r²SCAN predicts that intermetallic Nb2Mn3Ir (P63/mmc) has a plasma frequency of 1.43 eV, a vF,rms of 1.34 ×10⁵ m/s, a ρ0 × λ of 35.5 ×10⁻¹⁶ Ω m², a minimum unscreened plasma frequency of 1.39 eV, a maximum plasma frequency of 1.52 eV and a resistivity scaling figure of merit ρλ for the best axis of 30.9 ×10⁻¹⁶ Ω m².
r²SCAN gives intermetallic Mn2IrGa (P4/mmm) an elastic tensor component C11 of 209 GPa, an elastic tensor component C12 of 140 GPa, an elastic tensor component C13 of 114 GPa, an elastic tensor component C33 of 254 GPa, an elastic tensor component C44 of 110 GPa and an elastic tensor component C66 of 74.0 GPa.